First-principles data

HSE12s+SOC gives Lu2InGaN4 (Amm2) a polycrystalline transverse sound velocity of 2.447 km/s and a ΘD (elastic) of 332.2 K.
PBE0-1/3 predicts that Sn3Si2Ge (Imm2) has a polycrystalline transverse sound velocity of 2.997 km/s and a ΘD (elastic) of 328.9 K.
Stillinger-Weber (force field) predicts that CdHg2ZnTe4 (Pm) has a polycrystalline transverse sound velocity of 1.569 km/s and a ΘD (elastic) of 164.4 K.
PBEsol predicts that CaMg2CdO4 (Cmmm) has a polycrystalline transverse sound velocity of 4.043 km/s and a ΘD (elastic) of 590.9 K.
MACE-MPA-0 (machine-learned potential) gives Mg3Zn3SSe2Te3 (Pm) a polycrystalline transverse sound velocity of 2.105 km/s and a ΘD (elastic) of 231.2 K.
PBEsol predicts that Ga2CrN3 (C2/m) has a polycrystalline transverse sound velocity of 4.623 km/s and a ΘD (elastic) of 729.4 K.
PBEsol gives Ba4Sb3AsO14 (C2/m) a polycrystalline transverse sound velocity of 3.376 km/s and a ΘD (elastic) of 460.8 K.
PET-OMat-S (machine-learned potential) gives Cd2Si2AsN3 (C2) (remark: doubtful: it relaxed to a cell whose proportions differ from the given one's by over 8%) a polycrystalline transverse sound velocity of 2.863 km/s and a ΘD (elastic) of 378.6 K.
PBEsol gives BeZn4SeTe4 (Imm2) a polycrystalline transverse sound velocity of 2.212 km/s and a ΘD (elastic) of 249.3 K.
PET-OMAD-S (machine-learned potential) predicts that Zr2Ti2SiGe (Imma) has a polycrystalline transverse sound velocity of 3.060 km/s and a ΘD (elastic) of 392.4 K.
PBEsol predicts that GaFeN8 (P-1) has a polycrystalline transverse sound velocity of 5.495 km/s and a ΘD (elastic) of 912.6 K.
Stillinger-Weber (force field) gives Cd2Hg2Se3S (C2) a polycrystalline transverse sound velocity of 1.956 km/s and a ΘD (elastic) of 216.3 K.